Calculated properties

formula, space group, theory, remark, alloy formation enthalpy from the P63/m parent compounds Nb3Te4 and Ta3Te4 [meV per atom]
TaNb5Te8, "Pm, monoclinic", OFR2, doubtful: it includes the strain energy of another functional's geometry, -0.942